{"formula": "Ga₃In₂N₆Y", "sg": "P31m", "xc": "r2SCAN meta-GGA", "remark": "doubtful: it includes the strain energy of another functional's geometry", "InGaN₂–YGaN₂ mixing energy (P3m1 endmembers as reference) [meV per atom]": -4.341}